Calculations on Ti at the Σ11 (113)[1-10] symmetric tilt grain boundary in bcc Mo (substituting for Mo, 3.04 solute atoms per nm²) with PBEsol + Landauer transport (remark: the same calculation in r2SCAN missed its lab check on pure metals' clean boundaries; may not be converged) yield an additional specific resistance due to the solute of -0.040 fΩ m², a specific resistance (resistance × area) of 0.777 fΩ m², an average electron reflection coefficient of 49.4 % and a G/A (Landauer) of 0.6362 ×10¹⁵ S/m².